First-principles data

Task: estimate the HSE06@PBE result for GaIn<sub>3</sub>Te<sub>4</sub> [#8].
Answer: computed minimum direct energy gap 0.246 eV

Q: What does PBE give for Zr<sub>2</sub>CeCaO<sub>7</sub> [#74] (+3% biaxial strain in the (100) plane)?
A: The maximum first-shell bond length around cerium is 2.659 Å and the ε<sub>zz</sub> (z normal to the (100) plane) is -1.773 %.